Calculated properties

ωB97M-V/SMD//B3LYP-D4 with 12 explicit outer waters predicts that the aqueous species Ag(NO3)2(H2O)2⁻ (roughly seesaw, singlet, ligand bound by 2 O; ligand, in any protonation state: nitrate) has a total IAO charge on the outer water molecules of -0.20 e.
ωB97M-V/SMD//B3LYP-D4 with 12 explicit outer waters gives [WF2(OH)2(H2O)2]⁰(aq) (oct., spin mult. 3) a total IAO charge on the outer water molecules of 0.14 e.
ωB97M-V/SMD//B3LYP-D4 with 12 explicit outer waters gives aqueous [Zn(C2H2N3)(C2H3N3)(H2O)4]⁺ (octahedral, singlet, ligand bound by 2 ring N, protonated at ring N; ligand, in any protonation state: 1,2,4-triazole) a total IAO charge on the outer water molecules of 0.19 e.
ωB97M-V/SMD//B3LYP-D4 with 12 explicit outer waters gives aqueous [Cu(C6H5N3)2(H2O)2]⁺ (tetrahedral, singlet, ligand bound by 2 ring N, protonated at ring N ×2; ligand, in any protonation state: benzotriazole) a total IAO charge on the outer water molecules of 0.17 e.